Calculated properties

compound & symmetry & system & theory & remark & result \\
\hline
LaThAg$_{4}$ & No. 191 & 1 + 1 superlattice & DFT (r2SCAN) & - & mean density of states in a window of roughly ±0.4 eV centred on E$_{F}$ 0.757 states/eV per atom; G$_{H}$ 23.61 GPa; Young's modulus E in the Hill approximation 63.59 GPa; elastic stiffness constant C$_{11}$ 123.2 GPa; elastic stiffness constant C$_{12}$ 73.16 GPa; elastic stiffness constant C$_{13}$ 51.59 GPa \\
CrMoN$_{2}$ & No. 194 & - & DFT-PBE & - & mean density of states in a window of roughly ±0.4 eV centred on E$_{F}$ 0.600 states/eV per atom \\
Au$_{2}$Bi$_{2}$PNCl$_{2}$ & No. 160 & 1 + 1 superlattice & rVV10 & - & mean density of states in a window of roughly ±0.4 eV centred on E$_{F}$ 0.370 states/eV per atom \\
Ba$_{3}$SrSb$_{2}$ & No. 71 & - & WC & - & mean density of states in a window of roughly ±0.4 eV centred on E$_{F}$ 0.535 states/eV per atom \\
YTaGe$_{2}$ & No. 26 & - & DFT (LDA) & - & mean density of states in a window of roughly ±0.4 eV centred on E$_{F}$ 0.387 states/eV per atom \\
Ti$_{4}$Al$_{2}$BiSb & No. 47 & 1 + 1 superlattice & DFT-PBEsol & - & mean density of states in a window of roughly ±0.4 eV centred on E$_{F}$ 0.853 states/eV per atom \\
V$_{4}$Ga$_{2}$PN & No. 164 & 1 + 1 superlattice & DFT-PBEsol & - & mean density of states in a window of roughly ±0.4 eV centred on E$_{F}$ 0.831 states/eV per atom \\
C15 MgZn$_{2}$ & - & - & vdW-DF2 & - & mean density of states in a window of roughly ±0.4 eV centred on E$_{F}$ 0.258 states/eV per atom \\
HfNbSi$_{2}$C$_{4}$ & No. 156 & 1 + 1 superlattice & DFT-PBEsol & - & mean density of states in a window of roughly ±0.4 eV centred on E$_{F}$ 0.302 states/eV per atom \\
Pt$_{2}$GeSi & No. 26 & - & DFT (r2SCAN) & - & mean density of states in a window of roughly ±0.4 eV centred on E$_{F}$ 0.244 states/eV per atom \\
NbCrAlC & P63mc & - & DFT-PBEsol & - & mean density of states in a window of roughly ±0.4 eV centred on E$_{F}$ 0.580 states/eV per atom \\
In$_{4}$N$_{2}$SbAs & No. 25 & 1 + 1 superlattice & r2SCAN+D4 & - & mean density of states in a window of roughly ±0.4 eV centred on E$_{F}$ 0.236 states/eV per atom \\
TaNbC & No. 156 & - & DFT-PBEsol & - & mean density of states in a window of roughly ±0.4 eV centred on E$_{F}$ 0.390 states/eV per atom \\
PtRuNi$_{2}$Si$_{2}$Ge$_{2}$ & No. 1 & 2 + 2 superlattice & DFT-PBE & - & mean density of states in a window of roughly ±0.4 eV centred on E$_{F}$ 0.380 states/eV per atom \\
TaSiC2 & P63mc & - & DFT-PBE & - & mean density of states in a window of roughly ±0.4 eV centred on E$_{F}$ 0.334 states/eV per atom \\
BaNi2AsP & Cmme & 2 + 2 superlattice & WC & - & mean density of states in a window of roughly ±0.4 eV centred on E$_{F}$ 0.738 states/eV per atom \\
Hf4CN3 & C2/m & - & MS2 & - & mean density of states in a window of roughly ±0.4 eV centred on E$_{F}$ 0.257 states/eV per atom \\
CaCdAsH & No. 123 & 1 + 1 superlattice & LDA (VWN) & - & mean density of states in a window of roughly ±0.4 eV centred on E$_{F}$ 0.137 states/eV per atom \\
ZnPb$_{4}$ & No. 68 & - & DFT-PBEsol & doubtful & mean density of states in a window of roughly ±0.4 eV centred on E$_{F}$ 0.441 states/eV per atom \\
Sn$_{2}$Ge$_{2}$S$_{4}$Se$_{3}$Te & No. 156 & 2 + 2 superlattice & PBE+D3(BJ) & - & mean density of states in a window of roughly ±0.4 eV centred on E$_{F}$ 0.255 states/eV per atom \\
NiNbMo2 & Fm-3m & - & DFT-PBE & - & mean density of states in a window of roughly ±0.4 eV centred on E$_{F}$ 1.393 states/eV per atom \\
TiMoSSe$_{2}$Te & No. 6 & 2 + 2 superlattice & r2SCAN+D3(BJ) & - & mean density of states in a window of roughly ±0.4 eV centred on E$_{F}$ 0.314 states/eV per atom \\
MnFeCo4Ni2 & P3m1 & 1 + 1 superlattice & DFT (r2SCAN) & - & mean density of states in a window of roughly ±0.4 eV centred on E$_{F}$ 0.743 states/eV per atom; electron spin polarization in an energy window around E$_{F}$ -54.31 %; maximum local spin moment 3.074 μB \\
RuPtIr₂Co₂ & #6 & 1/1 superlattice & DFT (LDA) & - & mean density of states in a window of roughly ±0.4 eV centred on E$_{F}$ 1.271 states/eV per atom; electron spin polarization in an energy window around E$_{F}$ -7.92 %; maximum local spin moment 1.271 μB \\
Pd2Ni2SeSTe2 & P3m1 & 2 + 2 superlattice & PBE+D2 & - & mean density of states in a window of roughly ±0.4 eV centred on E$_{F}$ 0.612 states/eV per atom \\
Pt2CuAl & P4/mmm & - & DFT-PBE & - & mean density of states in a window of roughly ±0.4 eV centred on E$_{F}$ 0.198 states/eV per atom \\
InGaNAs & Pmm2 & - & PBE+D3(BJ) & - & mean density of states in a window of roughly ±0.4 eV centred on E$_{F}$ 0.214 states/eV per atom \\
Cd$_{4}$MgZnN$_{4}$ & No. 129 & 2 + 2 superlattice & DFT-PBEsol & - & mean density of states in a window of roughly ±0.4 eV centred on E$_{F}$ 0.179 states/eV per atom \\
TiZrSi & No. 63 & - & LDA (VWN) & - & mean density of states in a window of roughly ±0.4 eV centred on E$_{F}$ 1.111 states/eV per atom \\
BaNiPdAs$_{2}$ & No. 11 & 1 + 1 superlattice & revPBE & - & mean density of states in a window of roughly ±0.4 eV centred on E$_{F}$ 0.655 states/eV per atom \\
Mo$_{2}$Ni$_{2}$Cu$_{2}$AlIr & No. 47 & 1 + 1 superlattice & DFT-PBE & - & mean density of states in a window of roughly ±0.4 eV centred on E$_{F}$ 1.049 states/eV per atom \\
Sc2ZrAs2Se2 & Pmmm & - & AM05 & - & mean density of states in a window of roughly ±0.4 eV centred on E$_{F}$ 0.366 states/eV per atom \\